Pr<sub>7</sub>Hf<sub>3</sub>H<sub>3</sub>Se<sub>15</sub> (P6<sub>3</sub>/m) | HSE06 (remark: 4f levels left out) | calculated E<sub>g</sub> 0.7 eV
Mo2NiRu (I4/mmm) | r2SCAN | net magnetization 0.0 μB/atom
Sr3AlN3 (P63/m) | r2SCAN+rVV10 | mean atomic volume 19 Å3/atom
In2(CN2)3 (P321), interstitial Ag | r2SCAN | relaxation volume Ω<sub>rel</sub> of an interstitial silver atom 7.9 Å3 | change in total magnetic moment of the cell on adding one Ag atom 0.00 μB
Nd<sub>2</sub>Sc<sub>2</sub>SnSiO (C2/m), (100) facet | RPBE | RPBE-calculated nitrogen adsorption energy ΔE_N* -0.89 eV
Pa<sub>2</sub>GeO<sub>6</sub> (P-1) | r2SCAN | shear modulus of elasticity 35 GPa | modulus of elasticity in tension 86 GPa
K<sub>2</sub>BaHgTe<sub>2</sub> (P-3m1) | G0W0 with spin-orbit coupling | calculated E<sub>g</sub> 2.2 eV
Hf2ZrSe6 (P-31m) | r2SCAN+D4 | mass density 6.58 g/cm^3 | energy above the convex hull of competing phases 0 meV atom⁻¹
CaBi<sub>2</sub>O<sub>6</sub> (P-31m) | r2SCAN | clamped-ion permittivity ε<sub>∞</sub> computed with the r2SCAN functional 4.30
SnONH (R3m) | r2SCAN+rVV10 | enthalpy of formation -0.8 eV atom⁻¹
HfTi<sub>3</sub>N<sub>4</sub> (Pm-3m) | r2SCAN | mean atomic volume 10 Å3/atom
ZrSe<sub>5</sub> (Cmcm) | optB86b-vdW | net magnetization 0.0 μB/atom
Nb<sub>2</sub>Mo<sub>3</sub>S<sub>8</sub>Cl<sub>2</sub> (R3m) | HSE06+D3 | calculated E<sub>g</sub> 0.9 eV
Nb<sub>3</sub>Fe<sub>3</sub>Si<sub>2</sub> (R-3m) | r2SCAN | net magnetization 0.8 μB/atom
Cs2(N3)I (I4/mmm) | r2SCAN+rVV10 | K<sub>0</sub> 18 GPa
In3Te2 (P-3m1) | r2SCAN+rVV10 | net magnetization 0.0 μB/atom
pyrochlore La<sub>2</sub>Ti<sub>2</sub>O<sub>7</sub> (Fd-3m) | r2SCAN | K<sub>0</sub> 189 GPa
SrLaMnAlO<sub>6</sub> (P4/nmm) | HSE06 | calculated E<sub>g</sub> 3.2 eV
CuGe7V8O32 (Cm) | r2SCAN+U | net magnetization 0.0 μB/atom
NaLaTi<sub>2</sub>O<sub>6</sub> (Cmmm) | DD-RSH-CAM with spin-orbit coupling | calculated bandgap difference (lowest direct − fundamental, DD-RSH-CAM) 0.02 eV
Gd<sub>2</sub>Bi<sub>4</sub>O<sub>9</sub> (I4/m) | HSE06 | calculated smallest direct gap 3.35 eV
Sc4AlN3 (Cmcm), (170) surface | r2SCAN | E<sub>surf</sub> 1.5 J m-2
Zn<sub>2</sub>NCl (P-3m1) | r2SCAN+D4 | energy barrier for interlayer sliding 0.83 meV/Å^2 | interlayer sliding barrier (at the harder gap if there are two) 0.83 meV/Å^2
Ti<sub>4</sub>Pd<sub>20</sub>AgAu<sub>11</sub>In<sub>4</sub> (P2/m) | r2SCAN | mass density 13.06 g/cm^3 | energy above the convex hull of competing phases 29 meV atom⁻¹ | atomisation energy per atom 4.21 eV atom⁻¹ | electronic DOS g(E<sub>F</sub>) 0.24 per eV per atom